MnFe₂Ga₃ (Cmmm, No. 65) by HSE06 hybrid DFT => volume 14.0 Å3/atom
Nb2CSi (Imm2) by r2SCAN+rVV10+SOC => volume 13.1 Å3/atom